Computed values

Compound	System	Functional	Remark	Electronic energy of the reactant complex relative to the separated reactants [kJ/mol]	Electronic energy of the first transition state relative to the separated reactants (Si-F forms and 2 H transfers) [kJ/mol]	Electronic energy of the intermediate relative to the separated reactants (adduct) [kJ/mol]	Electronic energy of the second transition state relative to the separated reactants (Si-H breaks and H transfer) [kJ/mol]	Electronic energy of the product complex relative to the separated reactants [kJ/mol]
the aqueous cleavage of the Si-H bond of Si(GeH3)2(OH)-H (a cluster model of SiGe) by HF	3 further explicit waters, etchant at 1 mol/L, associative path	ωB97M-V/SMD//B3LYP-D4	this method missed its lab check	-37.6	2.6	-6.8	22.7	-104.1